{"compound": "delta-GaSe", "space_group": "P63mc, hexagonal", "system": "atomically thin sheet, 3L", "method": "r²SCAN+D3(BJ)", "electron affinity [eV]": 3.9, "experiment": "GaSe (phase not stated): electron affinity = 3.35 eV"}
{"compound": "ordered Hf0.25Zr0.75O2", "space_group": "Pmm2, orthorhombic", "method": "DFT (PBEsol)", "cell parameter a [Å]": 3.575, "length of lattice vector b [Å]": 7.149, "cell length c [Å]": 5.159}
{"compound": "ScLuO2Br2", "space_group": "P4mm, tetragonal", "system": "Se atom occupying a Br lattice site (8-fold site), site fraction 1/8", "method": "PBE+D3(BJ)", "substitutional energy [eV]": 2.6}
{"compound": "hexagonal La2O3", "space_group": "P-3m1, trigonal", "system": "(0001) face, 18.6 Å thick film", "method": "revPBE", "electron affinity [eV]": 1.5, "experiment": "La2O3 (P-3m1): electron affinity = 1.9 eV"}
{"compound": "HgLiNa", "space_group": "P-6m2, hexagonal", "system": "Ag atom occupying a Li lattice site, site fraction 1/12", "method": "PBE+D3(BJ)", "remark": "doubtful: it includes the strain energy of another functional's geometry", "substitutional energy [eV]": 0.2}
{"compound": "AlBN2", "system": "atomically thin sheet", "method": "hybrid DFT (HSE06)", "electron affinity [eV]": 1.6}
{"compound": "ordered Ga0.25Al0.75N", "space_group": "Pm, monoclinic", "method": "DFT (PBEsol)", "atomic volume [Å³ per atom]": 11}
{"compound": "Al9Sr2Ba3", "space_group": "R3m, rhombohedral", "method": "PET-MAD-S 1.6 (machine-learned potential)", "atomic volume [Å³ per atom]": 27}
{"compound": "SnO2", "system": "(001) slab, roughly 8 angstroms thick", "method": "SCAN", "IP [eV]": 7.6}
{"compound": "Ge6SiC", "space_group": "P3m1", "system": "(11-20) surface, 3.8 Å film", "method": "PET-OMAD-S (machine-learned potential)", "γ_surf [J m-2]": 0.7}
{"compound": "TeSe", "space_group": "P4/mmm, tetragonal", "system": "(110) face, 11.6 Å thick film", "method": "DFT (PBEsol)", "electron work function [eV]": 4.8}
{"compound": "SnBiSbTe4", "space_group": "R3m", "system": "sheet, 1 layer", "method": "DFT-LDA", "electron affinity [eV]": 4.5}